DFT results

- AsPO5 (space group P212121): DFT-HSE06 net moment 0.00 μB/atom
- Mg2Cd2TeSe3 (space group P-4m2): r²SCAN+rVV10 net moment 0.00 μB/atom